DFT results

SG4 predicts that a neutral copper-on-titanium antisite defect (CuTi) in Ti₂CoCuAl₄ (space group R3̄m) (32-atom supercell, referenced to the pure elements) has an E_f of -1.40 eV. PBEsol gives a neutral gallium-site vacancy (VGa) (site 2 of 3) in Sr₄Ga₃Ge (space group Pmm2) (32-atom supercell, referenced to the pure elements) an E_f of 1.31 eV.